DFT results

Calculations on Ag5CuF8 in R3m, no. 160 with r2SCAN yield a volume dependence of the magnetic moment, ∂ln m/∂ln V of 0.08 and a bulk modulus of 54.1 GPa. With r2SCAN, we obtain for BaGe2Pd2 in Cmcm, no. 63 a N(EF) of 0.28 per eV per atom. With r2SCAN, we obtain for InMgPtRh in F-43m, no. 216 a mean Bader effective charge QB of Mg of 1.62 e, a mean Bader effective charge QB of Rh of -0.88 e, a mean Bader effective charge QB of Pt of -1.44 e and a mean Bader effective charge QB of In of 0.70 e. Calculations on Cr2Ni9Sn in P4/mmm, no. 123 with r2SCAN yield a Drude plasma frequency of 2.63 eV, a root mean square (RMS) electron velocity on the Fermi surface of 1.75 ×10⁵ m/s, a product of resistivity and mean free path of 14.9 ×10⁻¹⁶ Ω m², an ωp,min of 2.08 eV, a largest principal plasma frequency of 2.87 eV and a resistivity–mean free path product along the best axis of 12.6 ×10⁻¹⁶ Ω m². With r2SCAN, we obtain for Al4La2PdZn3 in P-4m2, no. 115 an energy width ΔE of the hyperbolic window of 0.00 eV and an average interband contribution to Im(ε) in the 800–2500 nm range of 29. With r2SCAN, we obtain for LaAu6Zn6 in Immm a D(EF) with spin-orbit interaction of 0.29 per eV per atom. With r2SCAN, we obtain for CuInS2 in R3m a centre of gravity of the occupied S 3p states with respect to the top of the valence band of -3.73 eV. With r2SCAN+SOC, we obtain for BrHILa in R3m, no. 160 a spin splitting of the valence band of 250 meV, a CB spin splitting of 0.00 meV and a conduction band spin splitting parameter αc of 0.07 eV Å. Calculations on MgIn3Sn3 in R-3 with r2SCAN yield a n(Sn 5p) per atom summed over filled states of 2.5 and a tin 5p band centre (filled states only, Fermi level at zero) of -3.18 eV. Calculations on C8H8INO4S in P-1, no. 2 with r2SCAN+rVV10 yield a calculated minimum vertical gap between the valence and conduction bands of 3.72 eV and a calculated band gap including spin-orbit coupling of 3.62 eV. Calculations on COSc2 in C2/c, no. 15 with r2SCAN yield a B/G of 1.28, a longitudinal speed of sound of 9.33 km/s, a sound velocity vT (shear mode) of 5.77 km/s, a vm of 6.36 km/s, a T_Debye of 829 K and a minimum lattice thermal conductivity κ_min of 2.2 W/(m·K). Calculations on P6Pd4Sr in C2/c, no. 15 with HSE06 yield a calculated minimum vertical gap between the valence and conduction bands of 0.49 eV, a calculated band gap including spin-orbit coupling of 0.34 eV and a calculated direct gap Eg,dir with spin-orbit coupling included of 0.48 eV.